First-principles data

| Formula | Symmetry | System | Functional | Remark | Result |
|---|---|---|---|---|---|
| V2Sn3S2Se8 | No. 156 | in the Ta2Sn3S2Se8 lattice | rev-vdW-DF2 | - | DOS near EF (about ±0.4 eV) 0.461 states/eV per atom; DOS spin polarization near EF 65.90 %; maximum spin magnetic moment on a single atom 1.311 μ_B |
| MnFe6 | No. 12 | under uniaxial strain of +3% in the [010] direction, other dimensions fixed | PBEsol+DMFT | not the ground state | maximum long-time d-shell magnetic moment in the paramagnetic phase 0.759 μ_B; largest instantaneous d-shell magnetic moment 2.192 μ_B; quasiparticle mass renormalisation 2.025 |
| Ni3Au2AgSb2 | No. 38 | - | OFR2 | - | theoretical band gap Eg 0.00 eV |
| AlHfTaO6 | No. 102 | in the AlGeTaO6 lattice | TM | - | theoretical band gap Eg 2.95 eV |